DFT results

| Crystal | Symmetry | Case | Method | Remark | Mean carrier speed at the Fermi energy [10⁵ m/s] |
|---|---|---|---|---|---|
| L12 AgCu3 | No. 221 | - | rev-vdW-DF2 | doubtful | 8.595 |
| tetragonal TaNiGa2 | No. 123 | - | TM | doubtful | 4.268 |
| L12 PtCu3 | - | under biaxial strain of -2% in the (110) plane | DFT-HSE06 | doubtful | 8.296 |
| orthorhombic CuCoPtPd | No. 47 | - | DFT-PBEsol | doubtful | 2.319 |
| tetragonal Hf2NiRh | No. 123 | - | DFT-r2SCAN | doubtful | 4.446 |
| tetragonal CuInSb | No. 107 | constrained to the AgInSb lattice | HSE03 | doubtful | 10.14 |
| tetragonal lanthanum bismuthide (LaBi) | No. 123 | P = 6 GPa | WC | doubtful | 3.847 |
| hexagonal barium digermanide (BaGe2) | No. 191 | - | WC | doubtful | 5.214 |